First-principles data

| formula | symmetry | system | functional | remark | ω_max(Γ) [cm-1] |
|---|---|---|---|---|---|
| ZrTe (zirconium monotelluride) | Fm-3m | - | PBEsol | without LO-TO splitting | 164 |
| CrB-type vanadium monoboride | Cmcm | -2.4% uniaxial strain along [010] | HISS | without LO-TO splitting | 815 |